First-principles data

LaP2 [Cc] / DFT (r2SCAN) (remark: signs depend on the cell's orientation) / piezoelectric strain tensor component d11 1.4 pC/N / piezoelectric strain tensor component d12 -1.2 pC/N / piezoelectric strain tensor component d13 -0.7 pC/N / piezoelectric strain tensor component d15 -1.7 pC/N / piezoelectric strain tensor component d24 4.9 pC/N / piezoelectric strain tensor component d26 0.1 pC/N
MgSiSr [Pnma, #62] / HSE06 + spin-orbit coupling / a-axis electrical conductivity per relaxation time σ/τ of the undoped material at 300 K 0.0015 ×10¹⁸ per Ω m s / a-axis electrical conductivity per relaxation time σ/τ of the undoped material at 600 K 0.11 ×10¹⁸ per Ω m s / a-axis electrical conductivity per relaxation time σ/τ of the undoped material at 900 K 0.64 ×10¹⁸ per Ω m s / undoped electrical conductivity over relaxation time along the b axis at 300 K 0.0033 ×10¹⁸ per Ω m s / undoped electrical conductivity over relaxation time along the b axis at 600 K 0.30 ×10¹⁸ per Ω m s / undoped electrical conductivity over relaxation time along the b axis at 900 K 1.7 ×10¹⁸ per Ω m s
AsAuGe [C2, #5], at 600 kelvin / DFT (r2SCAN) / phonon thermal conductivity 9.2 W/m·K / isotopically pure lattice thermal conductivity 9.2 W/m·K / lattice thermal conductivity κ_L for 100 nm grains 4.9 W/m·K / lattice thermal diffusivity 4.9 mm²/s / isochoric volumetric heat capacity 1.87 MJ/(m³ K) / heat-capacity-weighted anharmonic linewidth (% of frequency) 1.1
Ni₄ScSn [F4̄3m, #216] / DFT (r2SCAN) / superconducting T_c for a Coulomb pseudopotential of 0.10 0.46 K / superconducting T_c for a Coulomb pseudopotential of 0.16 0.00 K
Y3SbO3 [C2/m], holes / HSE06 + spin-orbit coupling / highest power factor normalised by the relaxation time at 300 K 18 ×10¹⁰ W/(m K² s) / highest power factor normalised by the relaxation time at 600 K 42 ×10¹⁰ W/(m K² s) / highest power factor normalised by the relaxation time at 900 K 65 ×10¹⁰ W/(m K² s)
hafnium diselenide (HfSe₂) [R3̄m, #166] / r2SCAN+rVV10 / volume per atom 25.9 Å³ per atom
MgCdS2 [P-4m2] / DFT (r2SCAN) / phonon contribution to the Helmholtz free energy (T = 50 K) 38 meV/atom / phonon contribution to the Helmholtz free energy (T = 100 K) 35 meV/atom / phonon contribution to the Helmholtz free energy (T = 200 K) 18 meV/atom / phonon contribution to the Helmholtz free energy (T = 298 K) -10 meV/atom / phonon contribution to the Helmholtz free energy (T = 600 K) -134 meV/atom / phonon contribution to the Helmholtz free energy (T = 1000 K) -357 meV/atom
BaZn(BO3)F [P-6], B 1s core level / hybrid DFT (HSE06) / binding energy relative to the valence band maximum 187.97 eV
Ba4Au2AsP [P2/m], at 300 K / r2SCAN+rVV10 / cubic-to-harmonic force ratio in percent at classical thermal displacements 23 / four-phonon scattering as a percentage of all scattering of heat-carrying phonons 9 / off-diagonal contribution to lattice thermal conductivity in percent 8
wurtzite copper iodide, mobile holes (h⁺) / HSE06 + spin-orbit coupling / highest power factor normalised by the relaxation time at 300 K 5.8 ×10¹⁰ W/(m K² s) / highest power factor normalised by the relaxation time at 600 K 17 ×10¹⁰ W/(m K² s) / highest power factor normalised by the relaxation time at 900 K 30 ×10¹⁰ W/(m K² s)
Mo₃O₈Zn₂ [P6₃mc, #186] / DFT (r2SCAN) / dE_g/dT at 300 K -0.71 meV/K / zero-point renormalisation (ZPR) of E_g -630 meV / total bandgap shift (zero-point + thermal) at 300 K -738 meV / band gap shift ΔE_g at 300 K relative to 0 K -108 meV / average electronic dielectric constant 6.20
P₂S₆Zn [C2/c, #15] / DFT (r2SCAN) / average phonon frequency of the Zn atoms 130 cm-1 / average phonon frequency of the P atoms 391 cm-1 / average phonon frequency of the S atoms 247 cm-1
calcium hafnate (CaHfO₃) [P4mm, #99] / DFT (r2SCAN) / elastic stiffness C11 285 GPa / elastic stiffness C12 64.4 GPa / elastic stiffness C13 103 GPa / elastic stiffness C33 181 GPa / elastic stiffness C44 3.1 GPa / elastic stiffness C66 81.5 GPa
GaInS₃ [Cmc2₁, #36] / r2SCAN and r2SCAN+rVV10 / highest polar LO phonon frequency 419 cm-1
Lu₆O₁₂W [R3̄, #148] / DFT (r2SCAN) / slope of the CB edge energy vs. temperature at T = 300 K in a fixed cell -0.57 meV/K / zero-point renormalization of the conduction band minimum at fixed lattice parameters -524 meV / conduction band edge shift at 300 K (fixed lattice) -630 meV
SrRh4As2 [P42/mnm] / DFT (r2SCAN) / phonon energy at which the cumulative resistivity at 77 K reaches 50% of its total 15 meV
I₆PbTl₄ [Pbam, #55] / r2SCAN+rVV10 / root-mean-square displacement of Tl along one axis at 298 K 0.193 Å / root-mean-square displacement of Pb along one axis at 298 K 0.153 Å / root-mean-square displacement of I along one axis at 298 K 0.157 Å
ClErH₂O₂ [P2₁/m, #11], at 300 kelvin / r2SCAN+rVV10 / median heat-carrier speed in the least thermally conductive direction 1.7 km/s / median lifetime of heat-carrying phonons along the direction of lowest thermal conductivity 20 ps
BiNa₃O₃ [I4̄3m, #217], mobile holes (h⁺) / r2SCAN + spin-orbit coupling (remark: The holes are so heavy that they may hop rather than move in bands, which the calculation assumes) / thermoelectric power (TEP) at 600 K with doping of 1e+18 per cubic centimetre 843 uV/K / thermoelectric power (TEP) at 600 K with doping of 1e+19 per cubic centimetre 645 uV/K / thermoelectric power (TEP) at 600 K with doping of 1e+20 per cubic centimetre 446 uV/K / thermoelectric power (TEP) at 600 K with doping of 1e+21 per cubic centimetre 244 uV/K
C₆H₁₈O₈P₂Zn [C2/c, #15], mobile holes (h⁺) / r2SCAN + spin-orbit coupling / thermoelectric power (TEP) at 600 K with doping of 1e+18 per cubic centimetre 750 uV/K / thermoelectric power (TEP) at 600 K with doping of 1e+19 per cubic centimetre 551 uV/K / thermoelectric power (TEP) at 600 K with doping of 1e+20 per cubic centimetre 352 uV/K / thermoelectric power (TEP) at 600 K with doping of 1e+21 per cubic centimetre 149 uV/K
BaY2NiO5 [Immm] / r2SCAN+U and HSE06 / high-frequency dielectric constant ε_∞ 4.10 / ionic dielectric constant 17.8 / n 2.03 / linear birefringence 0.036 / below-bandgap Fresnel reflectance 0.115 / electronic dipole polarizability 15.0 Å³ per formula unit
kilchoanite (tricalcium disilicate), at 600 kelvin / DFT (r2SCAN) / cubic-to-harmonic force ratio in percent at classical thermal displacements 20 / four-phonon scattering as a percentage of all scattering of heat-carrying phonons 13 / off-diagonal contribution to lattice thermal conductivity in percent 48
BaP₄Te₂ [Pnma, #62] / DFT (r2SCAN) / single-axis r.m.s. amplitude of vibration of P at 0 K 5.0 pm / single-axis r.m.s. amplitude of vibration of P at 300 K 10.0 pm / single-axis r.m.s. amplitude of vibration of Te at 0 K 4.3 pm / single-axis r.m.s. amplitude of vibration of Te at 300 K 11.8 pm / single-axis r.m.s. amplitude of vibration of Ba at 0 K 4.4 pm / single-axis r.m.s. amplitude of vibration of Ba at 300 K 12.2 pm
La₃O₂₄Y₁₃ [P1, #1] / DFT (r2SCAN) (remark: signs depend on the cell's orientation) / nonlinear optical coefficient d11 0.34 pm/V / nonlinear optical coefficient d22 0.22 pm/V / nonlinear optical coefficient d12 -0.20 pm/V / nonlinear optical coefficient d33 -0.16 pm/V / nonlinear optical coefficient d14 -0.11 pm/V / nonlinear optical coefficient d23 -0.07 pm/V
AgV3O8 [P21/m], electrons / r2SCAN + spin-orbit coupling (remark: The undoped crystal's own electrons and holes change the coefficient by 10 μV/K or more up to 10¹⁸ per cm³ at 600 K and up to 10¹⁹ at 900 K, and the second set's often at heavier doping and lower temperature too. Those values hang on the gap, and on giving electrons and holes the same relaxation time. r2SCAN usually makes a gap too narrow. HSE06 gives these bands a gap of 2.04 eV) / thermoelectric power (TEP) at 600 K with doping of 1e+18 per cubic centimetre -722 uV/K / thermoelectric power (TEP) at 600 K with doping of 1e+19 per cubic centimetre -544 uV/K / thermoelectric power (TEP) at 600 K with doping of 1e+20 per cubic centimetre -346 uV/K / thermoelectric power (TEP) at 600 K with doping of 1e+21 per cubic centimetre -146 uV/K
Ni₄SiY [Cmmm, #65] / DFT (r2SCAN) / temperature coefficient of resistivity at 300 K 0.38 % per K / ρ(77 K) 1.8 micro-ohm cm / ρ_wire (8 nm, 300 K, best of three axes) 23 micro-ohm cm / 300 K current-weighted mean free path of conduction electrons 8.5 nm / transport relaxation time τ_tr (Drude model, 300 K) 17 fs / electronic thermal conductivity LσT at 300 K (Wiedemann–Franz) 49 W/m·K
ClErS [Pmmn, #59], at 600 kelvin / r2SCAN+rVV10 / phonon frequency below which 50% of the heat is carried for a grain size of 100 nm 55 cm-1 / phonon frequency below which 90% of the heat is carried for a grain size of 100 nm 208 cm-1
As₃Sn₄ [R3̄m, #166] / r2SCAN+rVV10 / rms thermal displacement of Sn atoms parallel to c at 298 K 0.107 Å / root mean square atomic displacement (Sn, ⊥ c, 298 K) 0.109 Å / rms thermal displacement of As atoms parallel to c at 298 K 0.099 Å / root mean square atomic displacement (As, ⊥ c, 298 K) 0.097 Å
rubidium cobalt fluoride (RbCoF₃) [Pm3̄m, #221] / r2SCAN+U / average on-site force constant of Rb 58 N/m / average on-site force constant of Co 191 N/m / average on-site force constant of F 84 N/m
BOS [P1, #1] / r2SCAN+rVV10 and r2SCAN (remark: signs depend on the cell's orientation) / piezo constant e31 0.17 C/m² / piezo constant e32 0.12 C/m² / piezo constant e33 -0.01 C/m² / piezo constant e34 -0.11 C/m² / piezo constant e35 -0.01 C/m² / piezo constant e36 -0.01 C/m²
Ca2Pd3Ge [R-3m] / DFT (r2SCAN) / λ_ep 0.20 / partial λ of the lowest three phonon branches relative to λ_tot 25 % / T_c 0.00 K / T_c (anisotropic) 0.00 K / phonon-enhanced Sommerfeld coefficient 4.6 mJ/(K² mol of formula units) / Fermi-level density of states g(E_F) summed over spin 0.27 per eV per atom
BaSc2O(BO3)2 [R32] / DFT (r2SCAN) (remark: has imaginary modes) / largest imaginary phonon frequency -35 cm-1 / largest phonon frequency in the Brillouin zone 1357 cm-1 / maximum ω_LO(Γ) 1357 cm-1